Formula & Space group & Case & Theory & Result \\
\hline
Rh4PdAl5 & #123 & neutral Pd antisite on the Rh site (PdRh) (site 2 of 2), 40-atom supercell & PBEsol & density of states within about 0.4 eV of the Fermi energy 0.339 states/eV per atom \\
gamma2-Mn5Al8 & #160 & Ru atom occupying an Al lattice site (RuAl) (next to 8 Al and 3 Mn), 1 in every 16 substituted & GAM & density of states within about 0.4 eV of the Fermi energy 0.527 states/eV per atom; spin polarization around the Fermi energy -38.00 %; net spin magnetisation per cell 30.87 μ_B; largest atomic spin magnetic moment 3.448 μ_B \\